Calculated properties

Co4P6N12S (I-43m); DFT (LDA) (remark: not the ground state; doubtful: it includes the strain energy of another functional's geometry); enthalpy of formation: -0.6 eV per atom
Mn5Ga (Cmmm); TM (remark: doubtful: it includes the strain energy of another functional's geometry); enthalpy of formation: -0.1 eV per atom